First-principles data

Q: What does DFT (PBEsol) give for Ti4AlC2O (P-6m2, hexagonal) (keeping the Ti4GaC2O lattice)?
A: The DOS within ~0.2 eV of EF is 0.370 states/eV per atom, the Hill shear modulus is 142.8 GPa, the modulus of elasticity (Hill average) is 343.2 GPa, the C11 is 392.7 GPa, the C12 is 88.86 GPa and the C13 is 97.74 GPa.

Task: estimate the BLYP result for V2Mn3Al (P4/mmm) (remark: doubtful).
Answer: DOS within ~0.2 eV of EF 0.842 states/eV per atom, spin polarization P close to the Fermi level -47.91 % and highest spin magnetic moment among all atomic sites 1.971 Bohr magnetons

Q: What does SG4 give for Ni2CuSn (Fm-3m, cubic) (-3% biaxial strain in (111), no Poisson relaxation)?
A: The DOS within ~0.2 eV of EF is 0.499 states/eV per atom, the Fermi-surface average of vF is 6.534 10⁵ m/s, the E(ε) − E(0) is 32.97 meV/atom and the mean biaxial stress (tension positive) is -14.66 GPa.

Task: estimate the LDA (VWN) result for Fe2Pd3Ni3 (Pm, monoclinic).
Answer: DOS within ~0.2 eV of EF 1.084 states/eV per atom, spin polarization P close to the Fermi level -57.63 % and highest spin magnetic moment among all atomic sites 2.711 Bohr magnetons